Computed values

MgCd3Te4 (I-42m), Co on Mg's site, in the growth that favours it most / r²SCAN+rVV10 with HSE06 band edges / formation energy ΔEf with the Fermi level at the center of the bandgap 0.45 eV
trigonal Bi4SnTe7 (P-3m1), point defect V_{Bi}, site 2d at 1/3 2/3 0.16, in the growth that favours it most / r²SCAN+rVV10 with HSE06 band edges / formation energy ΔEf with the Fermi level at the center of the bandgap 0.28 eV
hexagonal Se4Te2W3 (P-6m2), point defect Nb_{W}, site 2h at 1/3 2/3 0.33, in the growth that favours it most / r²SCAN+rVV10 with HSE06 band edges / formation energy ΔEf with the Fermi level at the center of the bandgap -0.46 eV
orthorhombic BiO4Sc (Cmmm), point defect H_{i}, in equilibrium with the phases into which the crystal would decompose / r²SCAN with HSE06 band edges / formation energy ΔEf with the Fermi level at the center of the bandgap -0.33 eV